Calculated properties

With PET-OMat-S (machine-learned potential), we obtain for Ag2Cl5Na3 (C2/m) (+1.5% uniaxial strain along [001]) a mean atomic volume of 23 Å³ per atom.

With PBEsol, we obtain for C15 GdPt2 a density of states within about 0.2 eV of the Fermi energy of 0.499 states/eV per atom and a max. atomic spin moment ms of 6.762 μB.